Computed values

| Crystal | Symmetry | System | expt. | Theory | Result |
|---|---|---|---|---|---|
| GaAlAs2 | P3m1 | - | - | DFT-PBEsol | lowest optical phonon frequency at Γ (imaginary shown as negative) 61.41 cm-1 |
| Al3Hf3Nb2 | P63/mcm | - | - | PET-OMAD-S (machine-learned potential) | lowest optical phonon frequency at Γ (imaginary shown as negative) 40.62 cm-1 |
| alpha-lithium aluminate | R-3m | at 6 GPa | LiAlO2 (phase not stated) at ambient pressure: refractive index = 1.624 (at 589 nm, in the basal plane) | DFT-PBE | lowest optical phonon frequency at Γ (imaginary shown as negative) 273.2 cm-1; mean high-frequency relative permittivity 3.086; long-wavelength refractive index n_∞ averaged over polarisation directions 1.757; double refraction (n_e − n_o) -0.054 |
| CsLiPb2Br6 | P4/mmm | - | - | PET-OMAD-S (machine-learned potential) | lowest optical phonon frequency at Γ (imaginary shown as negative) -159.9 cm-1 |
| ordered Ga0.5Al0.5Sb | Pmc21 | - | - | DFT-PBE | lowest optical phonon frequency at Γ (imaginary shown as negative) 42.06 cm-1 |
| Al2NP | P3m1 | - | - | DFT-PBEsol | lowest optical phonon frequency at Γ (imaginary shown as negative) 142.1 cm-1 |
| FeCu | R-3m | - | - | PET-OMat-S (machine-learned potential) | lowest optical phonon frequency at Γ (imaginary shown as negative) 119.8 cm-1 |
| CaS3SeZn3 | P3m1 | - | - | PET-OMat-S (machine-learned potential) | lowest optical phonon frequency at Γ (imaginary shown as negative) 13.45 cm-1 |
| AlCu | R-3m | +1.2% uniaxial strain along [0001] | - | PET-OMat-S (machine-learned potential) | lowest optical phonon frequency at Γ (imaginary shown as negative) 146.1 cm-1 |
| ordered GeS0.5Se1.5 | C2 | - | - | SevenNet-0 (machine-learned potential) | lowest optical phonon frequency at Γ (imaginary shown as negative) 47.40 cm-1 |
| CrHfN2 | P-6m2 | - | - | PET-OMat-S (machine-learned potential) | lowest optical phonon frequency at Γ (imaginary shown as negative) 185.9 cm-1 |
| TiSi | Cmmm | -3% uniaxial strain along [001] | - | DFT-PBEsol | lowest optical phonon frequency at Γ (imaginary shown as negative) 162.1 cm-1 |